{"formula": "fcc/B20 interface with Cu(111) ∥ RhSi(001)", "case": "written bottom/top, 15:4 surface unit cells matched, mismatch strain up to 2.4%, each crystal twisted by 6° from the previous one (close-packed rows)", "xc": "DFT-PBEsol", "remark": "the same calculation in r2SCAN missed its lab check; an idealized interface", "W_a for RhSi over Cu [J/m2]": 2.47}